Simulation summary

1. LiInS2 (lithium thioindate) (space group P3m1): GGA-PBEsol electron band mass 0.56 m₀
2. Mg2Zn3S3Te2 (space group R3m): GGA-PBEsol (remark: doubtful: the gap is so narrow that the bands may be inverted) electron band mass 0.14 m₀
3. sodium mercury sulfide (Na2HgS2) (space group I4/mmm): GGA-PBEsol electron band mass 0.35 m₀
4. RbLaSe2 (space group R-3m): GGA-PBEsol electron band mass 0.60 m₀